First-principles data

We ran PET-OMat-S (machine-learned potential) on AgZn2Al [I-4m2] and found that its second-order elastic constant C11 is 111.8 GPa, its second-order elastic constant C12 is 59.18 GPa, its second-order elastic constant C13 is 58.83 GPa, its second-order elastic constant C33 is 108.6 GPa and its second-order elastic constant C44 is 0.03 GPa.
When In2SSe2 [I4_1md] is calculated with SevenNet-l3i5 (machine-learned potential), the second-order elastic constant C11 is 35.73 GPa, the second-order elastic constant C12 is 6.29 GPa, the second-order elastic constant C13 is 6.92 GPa, the second-order elastic constant C33 is 29.53 GPa and the second-order elastic constant C44 is 8.61 GPa.
We ran GGA-PBEsol on V2CGe [R-3m] (remark: doubtful: the cell is unstable against strain in DFT) and found that its second-order elastic constant C11 is 284.8 GPa, its second-order elastic constant C12 is 136.7 GPa, its second-order elastic constant C13 is 130.7 GPa, its second-order elastic constant C33 is 301.7 GPa and its second-order elastic constant C44 is -12.43 GPa.
We ran SevenNet-0 (machine-learned potential) on Ba2PdCu [R3m] and found that its second-order elastic constant C11 is 28.86 GPa, its second-order elastic constant C12 is 17.51 GPa, its second-order elastic constant C13 is -0.03 GPa, its second-order elastic constant C33 is -0.14 GPa and its second-order elastic constant C44 is -0.04 GPa.